Calculated properties

Within optB88-vdW//rev-vdW-DF2, the reaction PF3* → PF2* + F* on Si-terminated Mo3Si(110) (remark: the same calculation in rev-vdW-DF2 missed its lab check) is found to have an E_a from the adsorbed reactant of 0.86 eV and a transition-state energy relative to the gas-phase reactant of -0.57 eV.
Within rev-vdW-DF2, the fragmentation Ta(HCl)(NH)Cl4(a) → Ta(NH)Cl4(a) + HCl(a) on (10-11)-oriented ε-TaN with nitrogen termination (remark: this method missed its lab check; a lower path, on which other bonds change too, may exist; a reactant or product has no intact minimum; further bonds break past the saddle) is found to have an E_a from the adsorbed reactant of 0.59 eV.
the conversion of surface-bound AlH(N(CH3)3) to surface-bound Al(N(CH3)3) plus one H adatom on the aluminum/iridium-terminated (110) face of IrAl was studied in rev-vdW-DF2 (remark: this method missed its lab check; a bond is so stretched that an adsorbate may be little more than its pieces), where its E_a from the adsorbed reactant equals 0.08 eV.
the reaction ring-C6* → chain-C6* on Ni-terminated δ-Ni2Si(100) (axes b < a < c) (chain-C6: a chain of bare carbon atoms, ring-C6: a ring of bare carbon atoms) was studied in RPBE//rev-vdW-DF2, where its E_a from the adsorbed reactant equals 0.27 eV.